[DFT (r2SCAN)] TeMoO6 [P21/m] (remark: doubtful: it includes the strain energy of another functional's geometry): heat of formation = -1.26 eV/atom
[PET-OMAD-S (machine-learned potential)] hexagonal As4Si3 [P6_3/m]: heat of formation = 0.21 eV/atom
[MACE-MPA-0 (machine-learned potential)] tetragonal AgIn [P4mm], P4mm before relaxation (remark: doubtful: it relaxed to a cell whose proportions differ from the given one's by over 8%): heat of formation = 0.01 eV/atom
[DFT-PBEsol] tetragonal CaO3Ti perovskite (remark: doubtful: it includes the strain energy of another functional's geometry): heat of formation = -3.25 eV/atom [lab value: CaO3Ti (Pnma): formation enthalpy = -1660.6 kJ/mol (298 K)]
[RPBE] rhombohedral Li2NbO6Ta [R3] (remark: doubtful: it includes the strain energy of another functional's geometry): heat of formation = -2.49 eV/atom
[PET-OMAD-S (machine-learned potential)] hexagonal B2Re: heat of formation = -0.46 eV/atom
[DFT (r2SCAN)] TiWO5 [Amm2] (remark: doubtful: it includes the strain energy of another functional's geometry): heat of formation = -2.62 eV/atom
[AM05] tetragonal CoFe5Rh4 [P4/m] (remark: doubtful: it includes the strain energy of another functional's geometry): heat of formation = 0.05 eV/atom